Calculated properties

crystal	space group	method	electronic density of states at the Fermi level N(EF) [per eV per atom]
YHfRu₂	Fm3̄m, cubic	r2SCAN	0.40
BaMg₆Al₃	P2₁/c, monoclinic	r2SCAN	0.44
Sr2CaPd4Bi3	P-4m2	r2SCAN+rVV10	0.45
Mg₂Ag₉In	P4/mmm, tetragonal	r2SCAN	0.24
Ti₂PtGe₂	C2/m, monoclinic	r2SCAN	0.54
Zr₂TiPtN	P4/mmm, tetragonal	r2SCAN	0.58
ErNiGe3	Cmmm	r2SCAN	0.25
Ba₇ZnBi₂O₂	I4/mmm, tetragonal	r2SCAN+rVV10	0.18
HfZn₂Al₃	Cmmm, orthorhombic	r2SCAN	0.25
Sc₅S₂	C2/c, monoclinic	r2SCAN	0.83
YRh₂Ga₅	Immm, orthorhombic	r2SCAN	0.38
ZnGa₄Al₅	Pmmm, orthorhombic	r2SCAN	0.37